DFT results

| Formula | Method | Remark | Nearest-neighbor Te distance at the lowest-energy site [angstrom] | Adatom height at the lowest-energy site, relative to the outermost atom of the clean surface [angstrom] | net Bader charge at the lowest-energy adsorption site [e] | Hirshfeld spin moment (absolute value) of the adsorbed atom at its global-minimum adsorption site [μB] |
|---|---|---|---|---|---|---|
| a single Ta adatom on monolayer MoTe2 | r2SCAN+rVV10 | the adatom is metastable, as it's lower once it enters or rearranges the surface; the program warned about an electronic state | 2.68 | 1.62 | 0.60 | 2.85 |